r2SCAN+rVV10 run on La5Sb2AsN (P4/mmm) finished: volume = 29.9 Å³/atom
r2SCAN+U run on La2ZnMnO6 (P2_1/c) finished: volume = 11.9 Å³/atom